Calculations on interstitial Cl at the 1/2⟨111⟩ screw dislocation in W (space group Im-3m) (b = 1/2⟨111⟩, line direction ⟨111⟩, defect spacing of 8.2 Å along the line) with PBEsol yield a distance between Cl and its closest neighboring atom at the core of 2.25 Å, a q_Löwdin(Cl) at the dislocation core of 0.61 e, a distance from the dislocation core center to the most stable site of 1.4 Å and a Voronoi excess volume of its most favourable core site before segregation of 2.8 %.